{"compound": "a free-standing (010) film of 6 cation layers cut from polar orthorhombic (Pca21) ZrO2", "system": "polar axis c, 2×1 cell, bare, doped with 1 La for Zr and 1 interstitial H per 54 Å² cell, dopants in the second cation layer", "method": "r2SCAN+rVV10", "remark": "not checked against measurements", "mean change on doping in the bond vectors of cation layer 1 (counted from the face near the dopants) [Å]": 0.18, "mean change on doping in the bond vectors of cation layer 2 (counted from the face near the dopants) [Å]": 0.18, "mean change on doping in the bond vectors of cation layer 3 (counted from the face near the dopants) [Å]": 0.09, "mean change on doping in the bond vectors of cation layer 4 (counted from the face near the dopants) [Å]": 0.03, "mean change on doping in the bond vectors of cation layer 5 (counted from the face near the dopants) [Å]": 0.01, "mean change on doping in the bond vectors of cation layer 6 (counted from the face near the dopants) [Å]": 0.01}